Computed values

Formula & Space group & Case & Functional & Remark & Result \\
\hline
NiPt2Fe & P4/mmm, no. 123 & +1% biaxial (001) strain at constant perpendicular cell length & HSE03 & without LO-TO splitting & highest phonon wavenumber at q = 0 (without LO–TO splitting) 222 cm⁻¹ \\
In4N2PAs & Pmm2, no. 25 & - & r2SCAN meta-GGA & - & cell length a 3.887 Å; unit-cell parameter b 7.794 Å; lattice parameter c 5.482 Å; mass per unit volume 5.931 g/cm^3; mean nearest-neighbour distance 2.316 Å; mean nearest-neighbour (NN) distance of indium for a coordination number of 2 2.244 Å \\
Ti2VHfS8 & P3m1, no. 156 & - & HSE06 hybrid DFT & - & net magnetization 0.08 μB per atom \\
TiZr2S3H3Cl3 & Cm, no. 8 & - & rVV10 & without LO-TO splitting & highest phonon wavenumber at q = 0 (without LO–TO splitting) 1361 cm⁻¹ \\
Ni2AgMo & I4/mmm, no. 139 & - & GGA-PBEsol & without LO-TO splitting & highest phonon wavenumber at q = 0 (without LO–TO splitting) 228 cm⁻¹ \\
Eu2HfZrP4 & P2/m & - & r2SCAN meta-GGA & not the ground state & D(E) averaged from about 0.2 eV below to about 0.2 eV above E_F 1.257 states/eV per atom; spin polarization near E_F 88.93 %; Voigt–Reuss–Hill shear modulus 63.07 GPa; Young's modulus (Voigt–Reuss–Hill average) 153.0 GPa; maximum local spin moment 6.690 Bohr magnetons; Poisson's ratio ν_H in the Hill approximation 0.213 \\
Nb4VCrC2N4 & Cm & - & optPBE-vdW & - & E_f -0.80 eV/atom \\
W & P6/mmm & - & DFT-LDA & - & min. optical phonon freq. at Γ (imag. as negative) -200.4 cm⁻¹ \\